Calculated properties

Q: What does r2SCAN ΔSCF on r2SCAN+rVV10 geometries give for a surface Si atom (bonded to 3 Si, and to Cl of the adsorbate; 0.3 Å below the adsorbate-free surface's top heavy atom) beside the adsorbed product of the step SiMe3Cl → SiMe3* + Cl* on clean Si(100)-p(2×2) surface with asymmetric dimers (surface coverage 0.85 nm⁻²) (remark: its lab check passed, but had no case like this; the product may have lower forms)?
A: The Si 2p3/2 BE (vs. E_vac of the adsorbate-free surface, one-point calibration to experiment) is 105.06 eV, the ΔBE(Si 2p3/2) vs. the substrate peak is 0.81 eV, the initial-state contribution to the Si 2p3/2 core-level shift relative to the substrate peak is 0.61 eV and the core-hole screening contribution to the Si 2p3/2 BE shift relative to the substrate signal is 0.20 eV.

Q: What does HSE06 ΔSCF on r2SCAN+rVV10 geometries give for a surface Si atom (bonded to O and 2 C, and to C of the adsorbate; 1.4 Å below the adsorbate-free surface's top heavy atom) beside reacted 3-hexyne (turned into C7H13 (with CH3 from the slab, on Si)) on TMS-functionalized α-cristobalite SiO2(101) with 2.4 O-TMS and 2.4 OH per nm² (surface coverage 0.61 nm⁻²) (remark: its lab check passed, but had no case like this; one of several forms of this termination; other products may be lower)?
A: The Si 2p3/2 BE (vs. E_vac of the adsorbate-free surface, one-point calibration to experiment) is 105.45 eV and the ΔBE(Si 2p3/2) vs. the substrate peak is -2.42 eV.